## amorphous Ga-Zn mixed oxide with a molar Ga-to-Zn ratio of 5:1, Zn atom (bonded to 5 O at 1.96 to 2.26 Å), pristine structure from quench run 1
r²SCAN results
remark: such values missed their lab check; a learned potential made the glass
quadrupole coupling C_Q of ⁶⁷Zn: 15.7 MHz
field-gradient asymmetry η: 0.32

## amorphous In-Ga-Zn oxide (In:Ga:Zn = 2:1:2), Zn atom (bonded to 4 O; to 5 O without the defect; 3.54 Å from the defect) at an O vacancy holding one H (charge -1; as H on metal; the missing O was bonded to 2 In, 1 Ga and 1 Zn; nearest metals Zn at 1.9 Å, In at 2.0 Å, In at 2.5 Å, Ga at 2.6 Å and Zn at 3.2 Å)
HSE06 on r2SCAN geometries results
remark: such values missed their lab check; a learned potential made the glass; metals trap two of the electrons, and in HSE06 such forms are almost never as stable as charge +1
quadrupole coupling C_Q of ⁶⁷Zn: 26.6 MHz

## amorphous phase of InGaZnO4 (3 K/ps quench), Zn atom (bonded to 5 O at 1.96 to 2.21 Å), pristine structure from quench run 7
HSE06 on r2SCAN geometries results
remark: such values missed their lab check; a learned potential made the glass
quadrupole coupling C_Q of ⁶⁷Zn: -24.5 MHz

## amorphous In-Zn oxide (In:Zn = 2:1), Zn atom (bonded to 4 O; 3.04 Å from the defect) at an O vacancy holding one H (charge +1; as H on metal; the missing O was bonded to 2 In and 2 Zn; nearest metals In at 2.1 Å, Zn at 2.2 Å, Zn at 2.6 Å, In at 2.6 Å and Zn at 3.3 Å)
HSE06 on r2SCAN geometries results
remark: such values missed their lab check; a learned potential made the glass; the sign means little, as η is near 1
quadrupole coupling C_Q of ⁶⁷Zn: 23.3 MHz

## amorphous Ga-Zn oxide (Ga:Zn = 1:1), Zn atom (bonded to 4 O; 3.29 Å from the defect) at an O vacancy (charge 0; the missing O was bonded to 2 Ga and 1 Zn; nearest metals Ga at 1.4 Å, Zn at 1.8 Å, Ga at 2.1 Å, Ga at 3.3 Å and Zn at 3.3 Å)
r²SCAN results
remark: such values missed their lab check; a learned potential made the glass
quadrupole coupling C_Q of ⁶⁷Zn: 31.2 MHz
field-gradient asymmetry η: 0.34

## amorphous In-Ga-Zn oxide (In:Ga:Zn = 1:1:2), Zn atom (bonded to 4 O; 2.97 Å from the defect) at interstitial H (charge -1; as H on metal; nearest metals Ga at 1.6 Å, Zn at 2.1 Å, Zn at 3.0 Å, In at 3.2 Å and Zn at 3.3 Å)
LAK on r2SCAN geometries results
remark: such values missed their lab check; a learned potential made the glass; usually not the lowest form at this charge; includes a lasting rearrangement of the glass
quadrupole coupling C_Q of ⁶⁷Zn: -16.9 MHz

## amorphous multicomponent oxide with In, Ga and Zn cations in a mole ratio of 1:3:6, Zn atom (bonded to 5 O; to 6 O without the defect; 3.47 Å from the defect) at an O vacancy holding one H (charge +1; as H on metal; the missing O was bonded to 2 In, 1 Ga and 1 Zn; nearest metals In at 1.8 Å, Zn at 2.2 Å, Ga at 2.2 Å, In at 2.5 Å and Zn at 3.4 Å)
r²SCAN results
remark: such values missed their lab check; a learned potential made the glass; includes a lasting rearrangement of the glass
quadrupole coupling C_Q of ⁶⁷Zn: -21.8 MHz
field-gradient asymmetry η: 0.71

## amorphous In-Zn mixed oxide with a molar In-to-Zn ratio of 1:3, Zn atom (bonded to 4 O; 4.00 Å from the defect) at an O vacancy holding two H (charge 0; as two H on metals; the missing O was bonded to 2 In and 2 Zn; nearest metals Zn at 1.9 Å, Zn at 2.3 Å, In at 2.4 Å, In at 2.6 Å and Zn at 2.7 Å)
HSE06 on r2SCAN geometries results
remark: such values missed their lab check; a learned potential made the glass; includes a lasting rearrangement of the glass
quadrupole coupling C_Q of ⁶⁷Zn: 14.0 MHz

## amorphous multicomponent oxide with In, Ga and Zn cations in a mole ratio of 5:1:6, Zn atom (neighbours O at 1.95, 1.96 and 2.06 Å; H at 1.69 Å; nearest metal Zn at 2.74 Å; 1.69 Å from the defect) at an O vacancy holding one H (charge +1; as H on metal; the missing O was bonded to 2 In and 2 Zn; nearest metals Zn at 2.2 Å, In at 2.2 Å, Zn at 2.6 Å, Zn at 2.6 Å and In at 2.7 Å)
r²SCAN results
remark: such values missed their lab check; a learned potential made the glass; the sign means little, as η is near 1
quadrupole coupling C_Q of ⁶⁷Zn: 12.5 MHz
field-gradient asymmetry η: 0.90

## amorphous Ga-Zn mixed oxide with a molar Ga-to-Zn ratio of 1:5, Zn atom (bonded to 4 O; 3.16 Å from the defect) at interstitial H (charge -1; as H on metal; nearest metals Zn at 1.6 Å, Zn at 2.7 Å, Zn at 2.8 Å, Zn at 3.0 Å and Zn at 3.2 Å)
HSE06 on r2SCAN geometries results
remark: such values missed their lab check; a learned potential made the glass; usually not the lowest form at this charge; includes a lasting rearrangement of the glass
quadrupole coupling C_Q of ⁶⁷Zn: -21.8 MHz

## amorphous multicomponent oxide with In, Ga and Zn cations in a mole ratio of 3:1:2, Zn atom (bonded to 4 O; 2.47 Å from the defect) at interstitial H (charge +1; as a hydroxyl; nearest metals Zn at 2.3 Å, Zn at 2.5 Å, Zn at 2.5 Å, In at 2.6 Å and In at 2.7 Å)
LAK on r2SCAN geometries results
remark: such values missed their lab check; a learned potential made the glass
quadrupole coupling C_Q of ⁶⁷Zn: 25.1 MHz

## amorphous In-Ga-Zn oxide (In:Ga:Zn = 5:1:3), Zn atom (bonded to 4 O; 3.27 Å from the defect) at interstitial H (charge -1; as H on metal; nearest metals Zn at 1.6 Å, Zn at 1.7 Å, Zn at 2.9 Å, In at 2.9 Å and Ga at 3.0 Å)
HSE06 on r2SCAN geometries results
remark: such values missed their lab check; a learned potential made the glass; usually not the lowest form at this charge
quadrupole coupling C_Q of ⁶⁷Zn: 27.6 MHz